Computed values

According to r²SCAN, Pt5Be4Zn in P4/mmm, no. 123 has a mean Bader charge (Pt) of -1.44 e, a mean Bader charge (Be) of 1.64 e and a mean Bader charge (Zn) of 0.63 e.
At the r²SCAN level, ZnPd2AuO6 in Cmmm, no. 65 shows an elastic constant (C44) of 0.9 GPa, an elastic constant (C55) of 60.0 GPa and an elastic constant (C66) of 101 GPa.